Simulation summary

Within PBEsol ΔSCF on r2SCAN+rVV10 geometries, a Hf atom (in C12H27HfO3; bonded to 3 O, and to 2 O of the surface) of the adsorbed product of the step O-H* + Hf(OtBu)4 → O-Hf(OtBu)3* + tBuOH on (-111)-oriented monoclinic HfO2 after surface hydroxylation (2.3 × 10¹⁴ terminal and 2.3 × 10¹⁴ bridging OH groups/cm²) (θ = 0.76 nm⁻²) (remark: its lab check passed, but had no case like this; its calibration, in a metal, may not carry over; the product may have lower forms; less sure for a transition metal in a compound) is found to have a Hf 4f7/2 BE (vs. E_vac of the adsorbate-free surface, one-point calibration to experiment) of 21.02 eV.